PBEsol ΔSCF on r2SCAN+rVV10 geometries predicts that a surface Ru atom (bonded to O and 9 Ru, and to Cl of the adsorbate; 1.1 Å below the adsorbate-free surface's top heavy atom; one of 2 alike) beside the adsorbed product of the step HfCl4 → HfCl3* + Cl* on O(2×2)/Ru(0001) surface with hcp-site O at 1/4 ML coverage (coverage 0.99 per nm²) (remark: its lab check passed, but had no case like this; the product may have lower forms) has a binding energy of the Ru 3d5/2 photoemission line (zero at the Fermi level, calibrated using one measured line) of 280.10 eV and a ΔBE(Ru 3d5/2) vs. the substrate peak of 0.11 eV. RPBE ΔSCF on r2SCAN+rVV10 geometries gives a surface Ru atom (bonded to 6 Al and 4 Ru, and to S and O of the adsorbate; 0.1 Å above the adsorbate-free surface's top heavy atom) beside reacted SOCl2 (split into OS (on Al and Ru) and 2 × Cl (on Al and Ru)) on clean (110) surface of RuAl (coverage 1.00 per nm²) (remark: its lab check passed, but had no case like this; its calibration, in a metal, may not carry over; other products may be lower) a binding energy of the Ru 3d5/2 photoemission line (zero at the Fermi level, calibrated using one measured line) of 279.06 eV. r2SCAN ΔSCF on r2SCAN+rVV10 geometries gives a Ru atom (bonded to 4 O, and to 2 O of the surface) of intact adsorbed RuO4 on hydroxylated monoclinic HfO2(-111), with 2.3 terminal OH and 2.3 bridging OH per nm² (coverage 0.76 per nm²) (remark: its lab check passed, but had no case like this; its calibration, in a metal, may not carry over; less sure, as electrons probably drifted into a level that the hole pulls down; functionals disagree widely; less sure for a transition metal in a compound) a BE(Ru 3d5/2) relative to E$_{vac}$ of the surface prior to adsorption (single-line experimental calibration) of 292.31 eV.